Computed values

Crystal & Case & Functional & Remark & Result \\
\hline
Si substituting for Cu at the (112)[1-10] symmetric tilt grain boundary in θ-CuAl2 & 1.21 solute atoms per nm² & r2SCAN + Landauer transport & this method missed its lab check on pure metals' clean boundaries; may include another fault beside the boundary; a lower structure may exist; the solute hardly binds there; the solute's site lies off the boundary plane; may not be converged & solute-induced increase in specific grain boundary resistance 0.067 fΩ m²; AR 0.655 fΩ m²; mean electron reflectance 39.5 %; G/A (Landauer) 0.6024 ×10¹⁵ S/m² \\
gaseous ethylenediamine & N atom (bonded to 2 H and C; N-C 1.47 Å), isolated molecule & PBEsol ΔSCF on r2SCAN+rVV10 geometries & - & vacuum-referenced N 1s core-level binding energy calibrated against one experimental peak 405.02 eV; XPS chemical shift of N 1s vs. N bonded to 3 H in NH3(g) -0.50 eV \\
vacant O site with 2 additional F near the a-SiO2/a-InGaZnO4 interface (model #2) & a-SiO2 side of interface 1, d = 1.7 Å & hybrid DFT (HSE06) & one site in one model; not checked against measurements & E_bind (>0 if bound) with respect to 2 separate F_i at 5.4 Å inside a-SiO2, EF at the a-InGaZnO4 conduction-band minimum 7.53 eV \\
entrance-channel complex of the gas-phase IrCl3 + CH3OH → Ir(CH3O)Cl2 + HCl protolysis & triplet multiplicity & ωB97X-D3(BJ) & - & H-Cl internuclear distance for the bond formed in going from reactants to products 2.48 Å; bond order (Mayer) of the H–Cl bond formed on going from reactants to products 0.06 \\
adsorbate-free Ru(0001) & band of the twist of NH2 bonded to two Ru (one mode per cell) at the reacting site after the step NH3 → NH2* + H* (NH3 dissociates at a bond to H), cell area 1.0 nm² & rev-vdW-DF2 & not checked against measurements; the product may have lower forms & infrared intensity I⊥ (per cell, field perpendicular to the surface plane) 0.0 km/mol \\
Si(111)–SiO2 interface model 2 & Si atom (bonded to 3 O at 1.62 to 1.64 Å and 1 Si at 2.31 Å; 1.3 Å into the amorphous SiO2 from the interface) in a stack & r2SCAN ΔSCF on HSE06 geometries & atoms' shifts narrowly missed their lab check; one small model of the interface; the frozen core made Si's shifts 12% too large in test molecules; includes this model's interface dipole & Si 2p binding energy shift relative to the average inside the Si layer 2.88 eV \\
reduced-density amorphous InGaZnO4 (ρ = 4.75 g cm⁻³) & O atom (neighbours Ga at 1.82 Å (which has 4 O), In at 2.13 Å (5 O), In at 2.22 Å (5 O)), melt-quench model no. 2, without defects, 1 eV smearing, energy calibration from the experimental ZnO peak position & r2SCAN with a full core hole & such values missed their lab check; a learned potential made the glass & oxygen K-edge photoabsorption onset (defined by σ reaching 0.25 Mb) 531.41 eV; normalized first moment of the O K-edge XAS spectrum over 528–548 eV 538.23 eV; 1st peak energy in O K-XANES (of 3 peaks) 533.1 eV; O K-edge XAS peak position (peak 2 of 3) 537.6 eV; photon energy at the 3rd of 3 O K-edge absorption maxima 543.4 eV \\
the aqueous cleavage of the Ta-N bond of TaO(OH)2-NHTaO(OH)2 (a cluster model of the oxidised surface of a nitride of Ta) by H2O2 (keeping its O-O bond) & 3 further explicit waters, etchant at 1 mol/L, a path on which the metal first binds the new group & LC-ωPBE-D3(BJ)/SMD//B3LYP-D4 & this method missed its lab check; includes the metal's uptake of water; the metal may hold too few waters; forms with a further bridge, which can be much lower, were left out & complexation free energy at 25 °C (reactant complex minus separated reactants) -81.0 kJ/mol; ΔG_TS1 relative to the sum of the isolated reactants (Ta–O bond making, T = 25 °C) -79.5 kJ/mol; ΔG of the first intermediate (bond unbroken, new non-aqua ligand on the metal) vs. separated reactants at 25 °C -89.5 kJ/mol; free energy at 25 °C of the second activated complex (2 hydrogen transfers) relative to the sum of the individual reactant free energies -90.7 kJ/mol; Gibbs free energy change at 25 °C from the separated reactants to the second intermediate, with the bond intact and a new non-water ligand on the metal center -98.8 kJ/mol; Gibbs free energy of the product complex relative to the separated reactants at 25 °C -131.8 kJ/mol \\